First-principles data

Formula	Symmetry	Case	Functional	Remark	Log10 of Na's tracer diffusion coefficient (or its upper limit) at 600 K with 2% of its sites empty, in dynamics under a potential corrected by DFT [cm²/s]	Log ionic conductivity of Na (or its upper limit) at 600 K with 2% of its sites empty [log₁₀ of S/cm]
Na5O(OH)3	Cm	element: Na, temperature: 600, vacancies: 2	PET-MAD corrected by r²SCAN, by classical dynamics	an upper limit	-5.56	-0.56